crystal  space group  system  method  m_h* (harmonic average over directions) [mₑ]
GeSi7C8  #160  -1% uniaxial strain parallel to [0001]  GFN1-xTB (tight binding)  0.974